Compound  Space group  measured  Method  Magnetic moment per atom [μB/atom]
LaFeO3  Pm-3m  LaFeO3 (orthorhombic perovskite, Pnma): saturation moment per atom = 0.0088 μB (single crystal, in a saturating field, weak ferromagnetic moment of canted antiferromagnet, bulk)  DFT-LDA  0.51